Simulation summary

## LaNiBN (P4/nmm)
DFT (PBE) results
DOS within ~0.2 eV of EF: 0.450 states/eV per atom